crystal  case  theory  remark  Fermi level position above the Si₀.₇₅Ge₀.₂₅ VBM where the stable charge state changes between +1 and 0 [eV]
a Si vacancy near the interface of SiO2 on Si0.75Ge0.25(110) strained to Si  8.7 Å into the Si0.75Ge0.25 from interface 1, at a site bonded to 3 Ge + 1 Si  HISS  one site in one model; not converged with the cell's size; the same calculation in HSE06 missed its lab check  0.06